Q: What does MS1 give for a 2D slab of hexagonal manganese disulfide (space group #186) (1L nanosheet) (remark: doubtful: it includes the strain energy of another functional's geometry)?
A: The formation energy is -0.70 eV atom⁻¹.

Task: estimate the DFT-r2SCAN result for a sheet of MnAsS4 (space group C2/m) (1 layer) (remark: doubtful: it includes the strain energy of another functional's geometry).
Answer: formation energy -0.41 eV atom⁻¹

Task: estimate the DFT-PBEsol result for tetragonal YB2C2 (space group #140).
Answer: formation energy -0.49 eV atom⁻¹

Q: What does DFT (LDA) give for orthorhombic Pd4Ni2Ge2Si (space group #38) (remark: doubtful: it includes the strain energy of another functional's geometry)?
A: The formation energy is -0.58 eV atom⁻¹.